{"formula": "fcc Pt(111) with a body-centered tetragonal In(101) overlayer, fit 2", "xc": "r2SCAN+rVV10", "work of separation per unit area [J/m^2]": 3.18, "shortest nearest-neighbor distance across the interface [Å]": 2.62, "contact potential difference Φ(In) − Φ(Pt) [eV]": -1.89}
{"formula": "Im-3m Li(100) on Pm-3m Sc3InN(110), fit 4", "xc": "r2SCAN+rVV10", "work of separation per unit area [J/m^2]": 1.72, "shortest nearest-neighbor distance across the interface [Å]": 2.03, "contact potential difference Φ(Li) − Φ(Sc₃InN) [eV]": 0.0855}
{"formula": "bilayer Hf3Se2", "xc": "r2SCAN+rVV10", "remark": "this method failed a lab check: work of separation", "separation energy per unit area [J/m^2]": 0.499}
{"formula": "Pn-3m Ag2O(110) on P4mm BaTiO3(110)", "xc": "r2SCAN+rVV10", "work of separation per unit area [J/m^2]": 1.04, "shortest nearest-neighbor distance across the interface [Å]": 2.18, "interface dipole (ID) [eV]": 0.0379}
{"formula": "tetragonal CuGaSe₂(101) with a tetragonal Ba₂HfS₄(110) overlayer", "xc": "r2SCAN+rVV10", "work of separation per unit area [J/m^2]": 0.645, "shortest nearest-neighbor distance across the interface [Å]": 2.19, "interface dipole (ID) [eV]": -0.0184}
{"formula": "hexagonal AlN(112̄0) with an orthorhombic ZnGeN₂(010) overlayer", "xc": "r2SCAN+rVV10", "work of separation per unit area [J/m^2]": 4.80, "shortest nearest-neighbor distance across the interface [Å]": 1.85, "interface dipole (ID) [eV]": 0.850}
{"formula": "cubic BaO(100) with a hexagonal SrCuAs(101̄0) overlayer", "xc": "r2SCAN+rVV10", "work of separation per unit area [J/m^2]": 0.677, "shortest nearest-neighbor distance across the interface [Å]": 1.97, "interface dipole (ID) [eV]": 1.92}
{"formula": "rock-salt MgO(100) with a tetragonal TiAl₃(001) overlayer", "xc": "r2SCAN+rVV10", "remark": "this method failed a lab check: work of separation", "work of separation per unit area [J/m^2]": 0.776}
{"formula": "cubic GaAs(110) with a trigonal MgO₂H₂(0001) overlayer, fit 2", "xc": "r2SCAN+rVV10", "work of separation per unit area [J/m^2]": 0.211, "shortest nearest-neighbor distance across the interface [Å]": 2.70, "interface dipole (ID) [eV]": -0.191}
{"formula": "fcc Au(111) with a rhombohedral HgIn(011̄2) overlayer", "xc": "r2SCAN+rVV10", "work of separation per unit area [J/m^2]": 1.78, "shortest nearest-neighbor distance across the interface [Å]": 2.84, "contact potential difference Φ(HgIn) − Φ(Au) [eV]": -1.29}
{"formula": "P63mc MgTe(11-20) on Pm-3m LaAlO3(100)", "xc": "r2SCAN+rVV10", "work of separation per unit area [J/m^2]": 1.12, "shortest nearest-neighbor distance across the interface [Å]": 1.92, "interface dipole (ID) [eV]": 3.18}
{"formula": "tetragonal NaMgAs(001) with a TiO₂(100) (P4₂/mnm) overlayer", "xc": "r2SCAN+rVV10", "work of separation per unit area [J/m^2]": 0.636, "shortest nearest-neighbor distance across the interface [Å]": 2.21, "interface dipole (ID) [eV]": 2.20}
{"formula": "orthorhombic MgB₄(101) with a cubic YPt₃(100) overlayer", "xc": "r2SCAN+rVV10", "remark": "this method failed a lab check: work of separation", "work of separation per unit area [J/m^2]": 3.31}
{"formula": "triclinic In₄Sn₃O₁₂(001) with a tetragonal Ag₂BaGeS₄(110) overlayer", "xc": "r2SCAN+rVV10", "work of separation per unit area [J/m^2]": 1.49, "shortest nearest-neighbor distance across the interface [Å]": 2.21, "interface dipole (ID) [eV]": -0.823}
{"formula": "TiO₂(100) (P4₂/mnm) with a rhombohedral KErTe₂(101̄4) overlayer", "xc": "r2SCAN+rVV10", "work of separation per unit area [J/m^2]": 0.757, "shortest nearest-neighbor distance across the interface [Å]": 2.22, "interface dipole (ID) [eV]": -0.608}
{"formula": "fcc Au(111) with a C15 NdMg₂(111) overlayer", "xc": "r2SCAN+rVV10", "work of separation per unit area [J/m^2]": 2.86, "shortest nearest-neighbor distance across the interface [Å]": 2.66, "contact potential difference Φ(NdMg₂) − Φ(Au) [eV]": -1.95}
{"formula": "half-Heusler LiZnP(110) with a cubic GaP(110) overlayer, fit 2", "xc": "r2SCAN+rVV10", "work of separation per unit area [J/m^2]": 0.957, "shortest nearest-neighbor distance across the interface [Å]": 2.25, "interface dipole (ID) [eV]": 1.19}
{"formula": "rutile RuO₂(110) with a rutile IrO₂(110) overlayer", "xc": "r2SCAN+rVV10", "work of separation per unit area [J/m^2]": 3.81, "shortest nearest-neighbor distance across the interface [Å]": 1.93, "contact potential difference Φ(IrO₂) − Φ(RuO₂) [eV]": 0.545}
{"formula": "P6/mmm LaZn5(10-10) on Pm-3m TiRu(110), fit 3", "xc": "r2SCAN+rVV10", "work of separation per unit area [J/m^2]": 3.21, "shortest nearest-neighbor distance across the interface [Å]": 2.54, "contact potential difference Φ(LaZn₅) − Φ(TiRu) [eV]": -0.382}
{"formula": "cubic BaMoO₃(100) with a rutile RuO₂(110) overlayer", "xc": "r2SCAN+rVV10", "work of separation per unit area [J/m^2]": 2.51, "shortest nearest-neighbor distance across the interface [Å]": 1.82, "contact potential difference Φ(RuO₂) − Φ(BaMoO₃) [eV]": 2.25}
{"formula": "hexagonal NdGa₂(0001) with a bcc Li(111) overlayer", "xc": "r2SCAN+rVV10", "work of separation per unit area [J/m^2]": 2.23, "shortest nearest-neighbor distance across the interface [Å]": 2.60, "contact potential difference Φ(Li) − Φ(NdGa₂) [eV]": -1.44}
{"formula": "Cmcm BaPd(010) on P42/mnm GeO2(100)", "xc": "r2SCAN+rVV10", "remark": "this method failed a lab check: work of separation", "work of separation per unit area [J/m^2]": 1.12}
{"formula": "orthorhombic ZrPtGe(100) with a cubic Ca(100) overlayer, fit 2", "xc": "r2SCAN+rVV10", "work of separation per unit area [J/m^2]": 2.76, "shortest nearest-neighbor distance across the interface [Å]": 2.91, "contact potential difference Φ(Ca) − Φ(ZrPtGe) [eV]": -2.18}
{"formula": "orthorhombic TlAgTe(100) with a TiSi2-type RuAl₂(101) overlayer", "xc": "r2SCAN+rVV10", "work of separation per unit area [J/m^2]": 1.07, "shortest nearest-neighbor distance across the interface [Å]": 2.63, "interface dipole (ID) [eV]": 1.29}